rock-salt ScS (space group Fm-3m), (110) surface, 5.5 Å film by r2SCAN+rVV10 (remark: doubtful: it includes the strain energy of another functional's geometry) => E_surf 1.27 J/m^2
Ta5NbC6 (space group C2/m), (010) surface, 14.3 Å film by PBE => E_surf 3.28 J/m^2
Ga2AsBi (space group P3m1), (11-20) surface, 6.5 Å film by PET-OMat-S (machine-learned potential) => E_surf 0.29 J/m^2
rock-salt InP (space group Fm-3m), (110) surface, 5.9 Å film by rev-vdW-DF2 => E_surf 0.90 J/m^2 [experiment: InP (F-43m): surface energy = 0.86 J/m² ((110) face, fracture surface energy)]
titanium dioxide(B), (100) facet, 5.8 Å film by LDA => E_surf 0.64 J/m^2 [experiment: TiO2 (rutile, P42/mnm): mean surface energy = 2.2 J/m² (calorimetry)]
CSi3 (space group P3m1), (11-20) facet, 10.1 Å film by Tersoff (force field) => E_surf 0.79 J/m^2
ordered Hg0.5Zn0.5Se (space group P3m1), (11-20) facet, 8.5 Å film by PBE+D3(BJ) (remark: doubtful: it includes the strain energy of another functional's geometry) => E_surf 0.31 J/m^2
As2Sb2S3Te3 (space group C2/m), (010) facet, 8.0 Å film by PBE => E_surf 0.08 J/m^2